{"compound": "defect-pyrochlore CaTiO3", "system": "stress-free, space group I-42d", "method": "HSE06 on r²SCAN+rVV10 geometries", "remark": "not checked against measurements; the defect-pyrochlore cell's phonons weren't tested", "theoretical band gap [eV]": 1.2}
{"compound": "gaseous AlH2(hfac)", "system": "10 Pa in 100 Pa of N2, hfac: hexafluoroacetylacetonate", "method": "unimolecular rate theory on ωB97M-V//PBE0-D3(BJ)", "remark": "this method missed its lab check on main-group rates", "log10 of an upper bound on the total one-step unimolecular decomposition rate in s⁻¹ (100 °C)": -21.3, "log10 of an upper bound on the total one-step unimolecular decomposition rate in s⁻¹ (200 °C)": -13.3, "log10 of an upper bound on the total one-step unimolecular decomposition rate in s⁻¹ (300 °C)": -8.2, "log10 of an upper bound on the total one-step unimolecular decomposition rate in s⁻¹ (400 °C)": -4.5, "temperature at which an upper bound on the total one-step unimolecular decomposition rate reaches 0.01 s⁻¹ [°C]": 490}
{"compound": "hydroxylated wurtzite ZnO(0001) with 5.6 bridging OH/nm²", "system": "reaction O-H* + SnI4 → O-SnI3* + HI (first ligand exchange), 1.08 nm² cell", "method": "transition-state theory on HSE06-D3(BJ)//r²SCAN+rVV10", "remark": "r2SCAN+rVV10 missed its lab check on barriers; the polar slab has an unscreened field", "log10 of the rate constant of crossing the barrier in s⁻¹ (from an intermediate, 100 °C)": -20.5, "log10 of the rate constant of crossing the barrier in s⁻¹ (from an intermediate, 200 °C)": -13.5, "log10 of the rate constant of crossing the barrier in s⁻¹ (from an intermediate, 300 °C)": -9.0, "log10 of the rate constant of crossing the barrier in s⁻¹ (from an intermediate, 400 °C)": -5.8}
{"compound": "hcp rhenium", "space_group": "P63/mmc, hexagonal", "method": "LAK", "remark": "not checked against measurements; the lattice has imaginary phonons at 295 K in one or more functionals", "Fermi surface area summed over both spins [Å⁻²]": 47.6, "mean Fermi velocity [×10⁵ m/s]": 7.08, "density of states at the Fermi level [states/(eV atom)]": 0.671}
{"compound": "O vacancy near the interface of a-SiO2 on ML MoS2", "system": "2.5 Å into the amorphous SiO2 from interface 1, total charge 0, reaction: Si-Si + H2O → Si-OH + H-Si", "method": "RPBE", "remark": "one path at one site in one model; not checked against measurements", "reverse barrier [eV]": 3.06}
{"compound": "SiF3–CH3 + H3O⁺(aq) (Si–C acid hydrolysis, low-k OSG cluster model)", "system": "6 further explicit waters, etchant at 1 mol/L, associative path", "method": "LC-ωPBE-D3(BJ)/SMD//B3LYP-D4", "remark": "this method missed its lab check; probably too high, as the hydronium must stay beside the bond", "Gibbs energy of the reactant complex relative to the separated reactants (25 °C) [kJ/mol]": 33.4, "Gibbs energy of the first transition state relative to the separated reactants (Si-O forms and H transfer, 25 °C) [kJ/mol]": 55.4, "Gibbs energy of the intermediate relative to the separated reactants (adduct, 25 °C) [kJ/mol]": 54.0, "Gibbs energy of the second transition state relative to the separated reactants (Si-C breaks and H transfer, 25 °C) [kJ/mol]": 154.9, "Gibbs energy of the product complex relative to the separated reactants (25 °C) [kJ/mol]": -55.7}
{"compound": "substrate-free ZrO2 film 6 cation layers thick, cut parallel to the (001) plane of the monoclinic P21/c crystal", "system": "with 1 × (O added as a peroxide) on each face per 27 Å² cell", "method": "HSE06 on r²SCAN+rVV10 geometries", "remark": "not checked against measurements", "surface energy (mean of both faces, relative to the crystal and free O2 at 0 K) [J/m2]": 1.6, "energy relative to the bulk monoclinic (P21/c) phase and free O2 at 0 K [meV per cation]": 453.6, "energy change from the bare film (per O added as a peroxide, taking up O2, negative if favorable) [eV]": 0.248, "magnitude of the difference between its faces' vacuum levels [eV]": 0.01, "change in ionisation energy from the bare film (from the bulk band edge, mean of both faces) [eV]": -0.04}
{"compound": "the aqueous equilibrium [Sc(OH)3(H2O)3] ⇌ [Sc(OH)4(H2O)2]⁻ + H⁺", "method": "r²SCAN-D4/SMD//B3LYP-D4 with no outer waters and a literature proton hydration energy", "remark": "the same calculation in ωB97M-V/SMD missed its lab check; the method's mean absolute error on like measurements is 4.0 log units", "pKa at 25 °C": 13.5}
{"compound": "CH3CH(CH)NC(CH3)NCH(CH3)CH3 adsorbed on Co(0001)", "method": "rev-vdW-DF2", "remark": "this method missed its lab check", "formation energy (against CH4(g), NH3(g) and H2(g)) [eV]": 6.21}
{"compound": "methylated amorphous SiO2 with 2.8 Si-CH3/nm² and 1.4 OH/nm² (model of SiOCH)", "system": "reaction O-H* + SiH2I2 → O-SiH2I* + HI, 1.45 nm² cell, gas at 10 Pa", "method": "transition-state theory on HSE06-D3(BJ)//r²SCAN+rVV10", "remark": "r2SCAN+rVV10 missed its lab check on sticking probabilities; one patch of a glass that a learned potential made; the slab may have a lower form", "log10 of the net rate per site in s⁻¹, ignoring competing reactions (150 °C)": -3.9, "log10 of the net rate per site in s⁻¹, ignoring competing reactions (250 °C)": -3.5, "log10 of the net rate per site in s⁻¹, ignoring competing reactions (350 °C)": -3.3, "log10 of the net rate per site in s⁻¹, ignoring competing reactions (450 °C)": -3.0}
{"compound": "amorphous oxide of Ga and Zn in the atomic ratio 1:2", "system": "O atom (neighbours Ga at 1.87 Å (which has 4 O), Ga at 1.95 Å (6 O), Zn at 2.06 Å (4 O), Zn at 2.08 Å (4 O); 3.28 Å from the defect) at an O vacancy (charge +1; the missing O was bonded to 2 Ga and 1 Zn; nearest metals Zn at 1.8 Å, Ga at 1.9 Å, Ga at 2.3 Å, Zn at 2.8 Å and Ga at 3.4 Å)", "method": "r2SCAN meta-GGA", "remark": "a learned potential made the glass; it may ionize in a larger cell; this form is never the stable one in HSE06", "net s spin on the atom (in its PAW sphere) [electrons]": 0.004, "net p spin on the atom (in its PAW sphere) [electrons]": 0.031}
{"compound": "initially bare Ge(100), with buckled dimers (p(2×2)), after adsorbing 4.7 F per nm²", "system": "reaction HF(g) → F(surface) + 1/2 H2(g), 1.28 nm² cell", "method": "HSE06//r²SCAN+rVV10", "remark": "r2SCAN+rVV10 missed its lab check on metals", "mean reaction energy (from zero up to this coverage) [eV]": -0.75}
{"compound": "amorphous oxide of In and Ga in the atomic ratio 1:5", "system": "O atom (neighbours Ga at 1.77 Å (which has 4 O), Ga at 1.80 Å (4 O); 2.2 Å from the defect) at an O vacancy (charge +2; the missing O was bonded to 1 In and 2 Ga; nearest metals Ga at 2.0 Å, In at 2.4 Å, Ga at 2.5 Å, Ga at 3.4 Å and Ga at 3.7 Å)", "method": "r²SCAN ΔSCF", "remark": "not checked against measurements; a learned potential made the glass; the structure isn't a minimum in HSE06; includes a lasting rearrangement of the glass; without the cell's charged background, about 0.2 eV higher per unit of positive charge", "core-level O 1s binding-energy shift (relative to its element's mean in the defect-free film) [eV]": -0.65}
{"compound": "gas-phase electron–WS3 collision process yielding the WS2⁺ fragment ion, a neutral S atom and 2 free electrons", "method": "CCSD(T)//ωB97X-D3(BJ)", "remark": "not checked against measurements; some of this molecule's thresholds have a large triples correction", "thermochemical threshold energy at 0 K [eV]": 12.74}
{"compound": "the gas-phase dissociative electron attachment e⁻ + MoCpCl(CO)2 → MoCl(CO)2⁻ + Cp", "method": "ωB97M-V//ωB97X-D3(BJ)", "remark": "not checked against measurements; a ground state's spin is unsure", "thermochemical threshold energy at 0 K [eV]": 1.70}
{"compound": "the gas-phase dissociation MnCl(CO)⁻ → MnCl⁻ + CO", "method": "ωB97M-V//ωB97X-D3(BJ)", "remark": "not checked against measurements; spin-contaminated; the ion may have a lower form", "dissociation energy at 0 K [eV]": 0.15}
{"compound": "surface step [AlH2(Me-amd)]_ads → [AlH2]_ads + [Me-amd]_ads on the Rh(111) facet", "system": "Me-amd: N,N'-dimethylacetamidinate", "method": "r²SCAN+rVV10//rev-vdW-DF2", "remark": "this method puts whole depositions too far uphill; a bond is so stretched that an adsorbate may be little more than its pieces; the slab's lower magnetic state isn't used", "reaction energy (each species adsorbed separately) [eV]": 0.62}
{"compound": "Al2O3 layer on the (0001) surface of Al0.25Ga0.75N", "system": "Al atom (bonded to 4 O at 1.74 to 1.79 Å; 2.2 Å from the defect's centre; 4.8 Å into the amorphous Al2O3 from the interface at the Ga face (0001) of Al0.25Ga0.75N) at an O vacancy (charge +2; 3.9 Å into the amorphous Al2O3 from the interface at the N face (000-1) of Al0.25Ga0.75N) in a stack", "method": "HSE06 ΔSCF", "remark": "atoms' shifts narrowly missed their lab check; one small model of the interface; the glass has partly ordered; includes a wider rearrangement of the stack; atoms move off their sites; the frozen core made Al's shifts 12% off in test molecules", "core-level Al 2p binding-energy shift (relative to the same atom without the defect) [eV]": 0.90}
{"compound": "the gas-phase dissociative electron attachment e⁻ + Ta(vinyl)Cl4 → Ta(vinyl)Cl3 + Cl⁻", "method": "r²SCAN-D4//ωB97X-D3(BJ)", "remark": "not checked against measurements", "thermochemical threshold energy at 0 K [eV]": 0.25}
{"compound": "pristine C54 TiSi2(001)", "system": "C atom (bonded to H and 2 C; 3.3 Å above the adsorbate-free surface's top heavy atom) of intact adsorbed pyridine, coverage 0.64 per nm²", "method": "PBEsol ΔSCF on r²SCAN+rVV10 geometries", "remark": "its lab check passed, but had no case like this; the thin slab distorts; the surface is metastable, as it has a lower form", "core-level C 1s binding energy (from the Fermi level, calibrated to one measured line) [eV]": 284.36}
{"compound": "ScAl7N8", "space_group": "Cm", "system": "P on N's site, an ordered alloy, on the 2a site with 4 Al neighbours at a mean 1.94 Å", "method": "DD-RSH-CAM", "transition level above valence band (+2/+1) [eV]": 1.26, "transition level below conduction band (+2/+1) [eV]": 4.75, "transition level above valence band (+1/0) [eV]": 1.59, "transition level below conduction band (+1/0) [eV]": 4.42}
{"compound": "clean (0001) facet of Ru", "system": "inhibitor layer of methoxytrimethylsilane (bound by SiMe3(OMe) → SiC4H11O* + ½ H2), 1.57 nm² cell, 0.6 molecules per nm²", "method": "r²SCAN+rVV10", "fraction of the surface covered by the molecules' van der Waals spheres": 0.23, "diameter of the widest opening [Å]": 8.5, "mean height of the molecules' top atoms above the surface [Å]": 5.3}
{"compound": "the gas-phase dissociation Rh(SiH3)(CO)2⁺ → Rh(CO)2⁺ + SiH3", "method": "ωB97M-V//ωB97X-D3(BJ)", "remark": "not checked against measurements; a ground state's spin is unsure", "dissociation energy at 0 K [eV]": 2.85}
{"compound": "single Zr atom on free-standing graphene with a V4 pore formed by removing a C atom together with its three nearest neighbours, 6 rim atoms each capped by one H", "system": "where it lands", "method": "r²SCAN+rVV10", "Bader charge of Zr [e]": 1.36, "Hirshfeld moment of Zr [μB]": 1.50, "net spin moment [μB]": 2, "shortest Zr-H distance [Å]": 2.23, "shortest Zr-C distance [Å]": 2.32}
{"compound": "Al at the Ir(111)‖3C-SiC(111) coincidence interface, SiC being Si-terminated", "system": "one solute atom per 0.77 nm², matched at 4:3 surface cells, rotated by 30°, SiC strained by 1.9% and 1.9%", "method": "DFT (PBEsol)", "remark": "the same calculation in r2SCAN missed its lab check; an idealized interface, with no sites tried inside the SiC; the conductor would break within itself first; includes a transfer of charge that parted faces wouldn't have", "Rice-Wang change in the work of separation per solute atom (negative if embrittling) (solute on the SiC fracture surface) [eV]": 0.23}
{"compound": "NiAs-type IrSn", "system": "r2SCAN structure", "method": "LAK + Boltzmann transport with a constant mean free path", "remark": "the same calculation in r2SCAN missed its lab check; a component's sign depends on the scattering that is assumed", "ordinary weak-field Hall coefficient at 295 K (negative if electron-like) (field along a) [×10⁻¹⁰ m³/C]": -0.785, "ordinary weak-field Hall coefficient at 295 K (negative if electron-like) (field along c) [×10⁻¹⁰ m³/C]": -0.770, "ordinary weak-field Hall coefficient at 295 K (negative if electron-like) (averaged over directions) [×10⁻¹⁰ m³/C]": -0.780}
{"compound": "glassy In2O3", "system": "O atom (bonded to 4 In at 2.10 to 2.38 Å), defect-free, quenched sample 2", "method": "LAK on r²SCAN geometries", "remark": "such values missed their lab check; a learned potential made the glass; the sign means little, as η is near 1", "quadrupole coupling C_Q of ¹⁷O [MHz]": -2.15}
{"compound": "TS of the protolysis Ga(C2H5)3(g) + HCl(g) → Ga(C2H5)2Cl(g) + C2H6(g)", "system": "singlet path", "method": "ωB97X-D3(BJ)", "Ga-C distance (breaking bond) [Å]": 2.10, "Ga-C Mayer bond order (breaking bond)": 0.73, "H-Cl distance (breaking bond) [Å]": 1.46, "H-Cl Mayer bond order (breaking bond)": 0.61, "Ga-Cl distance (forming bond) [Å]": 2.60, "Ga-Cl Mayer bond order (forming bond)": 0.34}
{"compound": "gas-phase dissociative electron attachment e⁻ + AsH(NMe2) → As(NMe2)⁻ + H", "method": "B2GP-PLYP-D3(BJ)//ωB97X-D3(BJ)", "remark": "not checked against measurements", "thermochemical threshold energy at 0 K [eV]": 2.07}
{"compound": "CH3CH(CH3)O(ads) → CH3C(CH3)O(ads) + H(ads) on the Mo(110) surface", "method": "rev-vdW-DF2", "C-H distance in the transition state (breaking bond) [Å]": 1.57, "magnitude of the transition state's imaginary frequency (rigid slab) [cm-1]": 968, "net Bader charge on the adsorbate in the transition state [e]": -0.81, "zero-point correction to the forward barrier [eV]": -0.20}
{"compound": "H on O's site in a stack of monoclinic HfO2(001) between Ti3AlC(001) electrodes", "system": "8.7 Å from the electrode's outer plane at interface 1, in the monoclinic HfO2, at a site bonded to 3 Hf, 7.5×10¹³ per cm²", "method": "LAK", "remark": "one site in one model; far spins add noise; not checked against measurements", "formation energy at the electrode's Fermi level (against H2 molecules and O2 molecules) [eV]": 5.84}
{"compound": "an isolated pair of neutral K and Ir atoms", "system": "lowest electronic state found, relative to the separate atoms", "method": "scalar-relativistic r²SCAN", "remark": "not checked against measurements; lacks spin-orbit coupling, which matters here", "interaction energy (1.6 Å apart) [eV]": 6.976, "interaction energy (1.8 Å apart) [eV]": 1.995, "interaction energy (2 Å apart) [eV]": -0.116, "interaction energy (2.2 Å apart) [eV]": -1.156}